When Sr$_3$Ga$_4$O$_9$ (space group No. 2) is calculated with DFT-r2SCAN, the effective mass of holes at 43° to the ac-plane normal is 7.8 m0, the hole effective mass m$_h$* at 44° from [010] is 26 m0 and the hole band mass in a direction inclined at 17° to [100] is 32 m0.